With r²SCAN, we obtain for an O atom (bonded to 2 In, 1 Ga and 1 Zn; to 1 In, 1 Ga and 1 Zn without the defect; 3.63 Å from the defect) at an O vacancy (charge +2; the missing O was bonded to 1 In and 3 Zn; nearest metals Zn at 2.0 Å, In at 2.2 Å, Zn at 2.4 Å, Zn at 2.7 Å and Zn at 3.3 Å) in InGaZnO4 in the amorphous phase (remark: not checked against measurements; a learned potential made the glass; includes a lasting rearrangement of the glass; without the cell's charged background, about 0.2 eV higher per unit of positive charge; with the core hole its sign may differ) an initial-state O 1s binding-energy shift (relative to its element's mean in the defect-free film) of 0.26 eV and an initial-state O 1s binding-energy shift (relative to the same atom without the defect) of 0.20 eV.
With transition-state theory on r2SCAN on r2SCAN+rVV10 geometries, we obtain for one Ne atom in non-crystalline silicon oxycarbide containing 9 atom % C but no H (simulation cell Si42C10O64) (remark: not checked against measurements; the glass is a bond-switching model; uncertain by an order of magnitude or more; a real film may be far more permeable; in some cells the top is approximate, as no saddle converged) a log10 of the permeability in mol/(m s Pa) (dilute gas, 25 °C, median over 5 cells) of -18.2, a log10 of the permeability in mol/(m s Pa) (dilute gas, 200 °C, median over 5 cells) of -16.5, a log10 of the permeability in mol/(m s Pa) (dilute gas, 400 °C, median over 5 cells) of -15.6 and a log10 of the permeability in mol/(m s Pa) (dilute gas, 900 °C, median over 5 cells) of -14.7.
Calculations on the gas-phase dissociative electron attachment e⁻ + FeBr2(CO)4 → FeBr(CO)4 + Br⁻ with r2SCAN-D4//ωB97X-D3(BJ) (remark: not checked against measurements) yield a thermochemical threshold energy at 0 K of -1.39 eV.
Calculations on the Y_C defect in 4H-silicon carbide (at the 2a Wyckoff position with 4 Si nearest neighbours, average distance 1.89 Å) with r²SCAN yield a distance from the Y atom to its nearest neighbour, Si (charge +2) of 2.34 Å, a displacement of the Y atom from the lattice site (charge +2) of 0.97 Å, a distance from the Y atom to its nearest neighbour, Si (charge +1) of 2.36 Å, a displacement of the Y atom from the lattice site (charge +1) of 0.95 Å, a distance from the Y atom to its nearest neighbour, C (charge -1) of 2.42 Å and a displacement of the Y atom from the lattice site (charge -1) of 0.94 Å.
With ωB97M-V//ωB97X-D3(BJ), we obtain for the gas-phase ligand exchange via proton transfer MoCl4 + CH3CH(CH3)OH → Mo(CH3CH(CH3)O)Cl3 + HCl (remark: this method missed its lab check on activation energies; the saddle lies below the separated products) an activation enthalpy at 298 K (from separated reactants, triplet path) of -14.7 kJ/mol.
Calculations on gaseous ZrCl2(NH2)2 (name: diamidodichlorozirconium) with CCSD(T)//ωB97X-D3(BJ) (remark: not checked against measurements) yield a vertical ionization energy of 9.95 eV, an adiabatic ionization energy of 9.19 eV, an adiabatic electron affinity of 0.48 eV and an anion vertical detachment energy of 1.04 eV.
Calculations on the gas-phase dissociative ionization e⁻ + SiCl → Si⁺ + Cl + 2 e⁻ with r2SCAN-D4//ωB97X-D3(BJ) (remark: not checked against measurements) yield a thermochemical threshold energy at 0 K of 12.74 eV.
With PBEsol, we obtain for cobalt (Co) (P6_3/mmc) (remark: not checked against measurements) a bulk ballistic conductance per area at 300 K (along [11-20]) of 1.12 ×10¹⁵ S/m².
Calculations on the product complex for the gas-phase protonolysis reaction InCl3 + HI → InCl2I + HCl (in the singlet electronic state) with ωB97M-V//ωB97X-D3(BJ) (remark: not checked against measurements) yield an enthalpy at 298 K relative to the separated reactants of -59.3 kJ/mol.
With transition-state theory on rev-vdW-DF2//r2SCAN+rVV10, we obtain for the reaction O-H* + Zr(NMe2)4 → O-Zr(NMe2)3* + HNMe2 (Zr(NMe2)4 = tetrakis(dimethylamido)zirconium) at a full inhibitor layer of bis(dimethylamino)dimethylsilane (bound by SiMe2(NMe2)2 + H* → SiC4H12N* + C2H7N; 2.3 per nm²), less one molecule per cell, on hydroxylated m-ZrO2(-111) with 4.5 bridging OH/nm² (1.33 nm² surface unit cell, gas-phase pressure of 10 Pa) (remark: not checked against measurements; with estimated vibrations) a log10 of the net rate per site in s⁻¹, ignoring competing reactions (150 °C) of 3.8, a log10 of the net rate per site in s⁻¹, ignoring competing reactions (250 °C) of 1.6 and a log10 of the net rate per site in s⁻¹, ignoring competing reactions (350 °C) of 0.1.
Calculations on 3C-SiC (F-43m) containing 3.0×10²¹ cm⁻³ of substitutional Sn_Si (6.25% of the Si sublattice) (neutral dopants on a regular lattice, r2SCAN cell of the dopant-free crystal, SOC off) with r²SCAN (remark: not checked against measurements) yield a number of free carriers per dopant in the host's bands of 0.00.
With harmonic transition-state theory on r2SCAN+rVV10//rev-vdW-DF2, we obtain for CHCHCHCHCH* + O* -> CHCHCCHCH* + OH* on Ni (111) (remark: the same calculation in rev-vdW-DF2 missed its lab check on barriers) a log10 of the forward rate constant in s⁻¹ (200 °C, per site at unit coverages) of 3.6, a log10 of the forward rate constant in s⁻¹ (300 °C, per site at unit coverages) of 5.3, a log10 of the forward rate constant in s⁻¹ (400 °C, per site at unit coverages) of 6.5 and a log10 of the backward rate constant in s⁻¹ (300 °C, per site at unit coverages) of 2.6.
With PBEsol on rescaled r2SCAN geometries, we obtain for a freestanding 0.31 nm thick membrane with (010) surface orientation, made of rhodium silicide (RhSi) (Pnma) (2 ML, T = 300 K, I ∥ [001]) (remark: not checked against measurements; very sensitive to the Fermi level) a ballistic conductance per width of 2.22 G₀/nm, a ballistic conductance per cross-sectional area of 0.558 ×10¹⁵ S/m², a ratio to the bulk's ballistic conductance per area of 2.32 and a ratio to the bulk's conductivity (at the same constant relaxation time) of 2.33.
Calculations on the 1/2⟨110⟩ dislocation of edge character in copper (Cu) (Fm-3m) (1/2⟨110⟩(111) slip system, dislocation line along ⟨112⟩, dipole array with a core–core distance of 22 Å) with PBEsol (remark: not checked against measurements) yield a line energy (core and elastic parts) of 0.592 eV/Å, a prelogarithmic elastic factor of 0.294 eV/Å and an excess volume per unit length of 2.5 Å³/Å.
Calculations on the model's 50 O atoms bonded to three Hf in the amorphous HfO2 in a stack of (110) GaAs capped with HfO2 with PBEsol on HSE06 geometries (remark: atoms' shifts narrowly missed their lab check; one small model of the interface) yield a mean initial-state O 1s binding-energy shift (relative to the mean line inside the amorphous HfO2) of -0.10 eV, a lowest initial-state O 1s binding-energy shift (relative to the mean line inside the amorphous HfO2) of -0.57 eV and a highest initial-state O 1s binding-energy shift (relative to the mean line inside the amorphous HfO2) of 0.46 eV.
Calculations on a C atom (bonded to O and Ru; one of 3 alike) of gaseous tricarbonyl(1,3-cyclohexadiene)ruthenium (Ru(chd)(CO)3) (isolated gas-phase molecule) with PBEsol ΔSCF on r2SCAN+rVV10 geometries (remark: its lab check passed, but lacked some of these elements) yield a core-level C 1s binding energy (from the vacuum level, calibrated to one measured line) of 293.02 eV and a core-level C 1s binding-energy shift (relative to C bonded to 4 H in gaseous CH4) of 2.18 eV.
Calculations on a two-layer H-MoTe2 slab with parallel orientation and AbA-BcB stacking order (under 4 GPa of vertical compressive stress, atomic planes lettered upward, capitals mark anions) with r2SCAN+rVV10 (remark: not checked against measurements) yield an electron transfer from the lower layer to the upper of 3.58 ×10¹² cm⁻².
With HSE06 ΔSCF on r2SCAN geometries, we obtain for an O atom (neighbours Ga at 1.86 Å (which has 4 O), Ga at 1.99 Å (4 O), Zn at 2.00 Å (4 O), In at 2.38 Å (5 O); 2.38 Å from the defect) at an O vacancy holding one H (charge +1; as H on metal; the missing O was bonded to 2 In and 1 Ga; nearest metals Ga at 1.8 Å, In at 2.1 Å, In at 2.2 Å, Ga at 3.1 Å and Ga at 3.2 Å) in amorphous phase of In-Ga-Zn-O with 1:3:2 cation stoichiometry (remark: not checked against measurements; a learned potential made the glass; without the cell's charged background, about 0.2 eV higher per unit of positive charge) a core-level O 1s binding-energy shift (relative to its element's mean in the defect-free film) of 0.56 eV.
With RPBE + defect scattering theory, we obtain for the Cl_Si defect in titanium disilicide (TiSi2) (Cmcm) (Si 4c site with nearest-neighbor Si at 2.38 Å) (remark: not checked against measurements) a residual resistivity in the dilute limit (averaged over directions) of 17.0 μΩ cm per at.%.
Calculations on C_Si–Cl_i in c-silicon (charge +1, C1 symmetry, local vibrational mode: the 3rd highest of 3) with RPBE at r2SCAN's lattice yield a harmonic wavenumber (64-site cell, one k-point) of 580 cm-1.
With spin-polarized r2SCAN+rVV10 on geometries relaxed without spin, we obtain for a short-circuited SrRuO3/PbTiO3/SrRuO3 (001) capacitor with a tetragonal P4mm film and SrO-terminated electrodes (17 cation planes thick, ending in TiO2, cubic perovskite SrRuO3 strained to fit the film, abrupt single-domain model, with Sn in place of all the outermost cations at its top interface, polarized toward the top interface) (remark: the same calculation in HSE06 missed its lab check; sensitive to spin; a band edge is near the Fermi level in r2SCAN+rVV10, so carriers may spill into the film) an electron barrier (interface that the polarization points away from) of 1.11 eV, an electron barrier (interface that the polarization points toward) of -0.04 eV, a hole barrier (interface that the polarization points away from) of 0.79 eV and a hole barrier (interface that the polarization points toward) of 1.94 eV.
Calculations on the gas-phase dissociative ionization e⁻ + W(CF3)F5 → W(CF3)F4 + F⁺ + 2 e⁻ with ωB97M-V//ωB97X-D3(BJ) (remark: not checked against measurements) yield a thermochemical threshold energy at 0 K of 21.72 eV.
With r²SCAN, we obtain for an O vacancy with added 2 H near the interface of amorphous Al2O3 on amorphous SiO2 (1.2 Å into the amorphous Al2O3 from interface 1) (remark: one site in one model; a nearby site is lower; a lower state of another sort isn't counted; includes a wider rearrangement of the stack; a lower structure may be missing; the passivant doesn't stay bonded at the defect; an unsure charge correction; not checked against measurements) a binding energy (positive if bound) relative to 2 free H atoms (Fermi level at the VBM of amorphous Al2O3) of 8.03 eV.
With LDA, we obtain for polar orthorhombic HfO2 (space group Pca2_1) with 6.25% of the cations replaced by La and 3.12% of the anions replaced by F (stress-free, one Hf30La2O62F2 SQS, monodomain, 1 = long axis, 3 = polarization direction with fluorite as the nonpolar reference) (remark: not checked against measurements) an elastic constant C44 of 89 GPa, an elastic constant C55 of 89 GPa and an elastic constant C66 of 127 GPa.
Calculations on the NH3-covered Si-terminated (10-11) surface of hexagonal MoSi2 (cell cross-section 1.07 nm^2) with optB88-vdW//rev-vdW-DF2 (remark: not checked against measurements) yield a mean adsorption energy per adsorbate (negative if bound) (0.9 per nm²) of -0.91 eV.
Calculations on CH3CH(CH2)CH3/Al3Sc(111), Al/Sc-terminated surface (cell cross-section 1.16 nm^2) with rev-vdW-DF2 (remark: the surface itself rearranges; a forced packing, past saturation) yield a work function (6.0 per nm²) of 3.55 eV and a mean Bader charge per adsorbate (6.0 per nm²) of -0.74 e.
With PBEsol + non-self-consistent spin-orbit coupling on rescaled r2SCAN geometries, we obtain for a freestanding 1.71 nm thick membrane with (0001) surface orientation, made of ruthenium (Ru) (P6_3/mmc) (8 ML, T = 300 K, I ∥ [11-20]) (remark: not checked against measurements) a ballistic conductance per width of 33.5 G₀/nm, a ballistic conductance per cross-sectional area of 1.53 ×10¹⁵ S/m², a ratio to the bulk's ballistic conductance per area of 1.05 and a ratio to the bulk's conductivity (at the same constant relaxation time) of 0.899.
Calculations on the gas-phase ion-pair formation e⁻ + ZnMe(OiPr) → ZnMe⁻ + OiPr⁺ (rearranged) + e⁻ with PBE0-D3(BJ)//ωB97X-D3(BJ) (remark: not checked against measurements) yield a thermochemical threshold energy at 0 K of 8.52 eV.
With LAK on r2SCAN geometries, we obtain for an O atom (bonded to 2 In and 1 Ga; 2.95 Å from the defect) at an O vacancy holding one H (charge +1; as H on metal; the missing O was bonded to 3 In and 1 Ga; nearest metals In at 2.1 Å, In at 2.4 Å, In at 2.5 Å, Ga at 3.2 Å and Ga at 3.4 Å) in amorphous oxide of In and Ga in the atomic ratio 3:1 (remark: such values missed their lab check; a learned potential made the glass; includes a lasting rearrangement of the glass) a quadrupole coupling C_Q of ¹⁷O of 4.62 MHz.
Calculations on yttrium- and silicon-doped Pca2_1 HfO2 with the two dopants on 6.25% and 3.12% of the cation sites respectively and 1.56% of the O sites vacant for charge compensation (stress-free, one Hf29Y2SiO63 SQS, monodomain, 1 = long axis, 3 = polarization direction with fluorite as the nonpolar reference) with r²SCAN (remark: not checked against measurements) yield an elastic constant C11 of 340 GPa, an elastic constant C22 of 379 GPa, an elastic constant C33 of 390 GPa, an elastic constant C23 of 127 GPa, an elastic constant C13 of 110 GPa and an elastic constant C12 of 130 GPa.
Calculations on C_O–v_O in c-indium oxide (at the energy minimum of the migration path) with HSE06 (remark: depends on the cell's size; a rival form or path lies close; not checked against measurements) yield a relaxation volume (charge 0) of 8.9 Å³.
With PBE0-D3(BJ)//ωB97X-D3(BJ), we obtain for BH3(PH3)(g) dissociating to BH3(g) and PH3(g) (remark: not checked against measurements) a bond dissociation energy at 0 K of 1.15 eV.